DFT results

## Nb in No. 229, unsupported 2.97-nm-thick nanosheet with (111) faces, made, 31 ML thick
RPBE on rescaled r2SCAN geometries results
remark: a slightly lower magnetic state may exist
density of states at the Fermi level: 1.43 states/(eV atom)